First-principles data

Q: What does r2SCAN give for AlCo$_4$MnSc$_2$ (space group P4/mmm)?
A: The highest magnetic moment on any atom is 3.47 μB, the μ$_{0M}$ is 0.00 T, the magnitude of the spin polarization at the Fermi level is 0.0 % and the energy advantage of parallel spin alignment over the best alternative arrangement is -46 meV per magnetic atom.

Q: What does r²SCAN+U give for HfMnO$_3$ (space group R$\bar{3}$)?
A: The highest magnetic moment on any atom is 4.23 μB, the μ$_{0M}$ is 0.00 T and the energy advantage of parallel spin alignment over the best alternative arrangement is -11 meV per magnetic atom.